First-principles data

When skutterudite LaPt₄Ge₁₂ is calculated with r2SCAN, the theoretical band gap in the presence of spin-orbit coupling is 0.00 eV. As measured, it has a band gap of 0 eV (a metal, no gap).